Computed values

crystal & system & theory & remark & mean internuclear distance r of the bonds taking part in the stretch [Å] & longitudinal interatomic force constant (Cartesian IFC) of the bond [eV/Å²] \\
\hline
α-cristobalite SiO2(101) with a single-silanol density of 4.9 nm⁻² & band of the Si-O stretch of OH bonded to Si and Zr (one mode per cell) at the reacting site after the step Zr-O-H* + Hf(NMe2)4 → Zr-O-Hf(NMe2)3* + HNMe2 (earlier: ZrCl4 binds at O-H and loses Cl as HCl, then H2O replaces the grafted group's Cl with OH, releasing HCl (three times)), A_cell = 1.6 nm² & r²SCAN+rVV10 & the product may have lower forms & 1.662 & 20.5 \\